Simulation summary

Within r²SCAN, substitutional tungsten (W_Ga) with additional hydrogen near the a-SiO2/a-InGaZnO4 heterointerface (6.1 Å into the amorphous InGaZnO4 from interface 1) (remark: one site in one model; includes a wider rearrangement of the stack; an unsure charge correction; the passivant doesn't stay bonded at the defect; not checked against measurements) is found to have a binding energy (positive if bound) relative to a free H atom (charge +3 before and after) of 2.67 eV, a binding energy (positive if bound) relative to a free H atom (Fermi level at the VBM of amorphous InGaZnO4) of 4.30 eV, a binding energy (positive if bound) relative to a free H atom (Fermi level at mid-gap of amorphous InGaZnO4) of 3.54 eV and a binding energy (positive if bound) relative to a free H atom (Fermi level at the CBM of amorphous InGaZnO4) of 2.79 eV.